Computed values

Compound; Symmetry; Functional; K0 [GPa]
Mg6SSe5; C2/m; r2SCAN; 69
TiNb7Al4C4; #156; PBEsol; 177
MgZrSb; I4/mmm; PET-OMat-S (machine-learned potential); 70
LaY3O6; #8; PBEsol; 139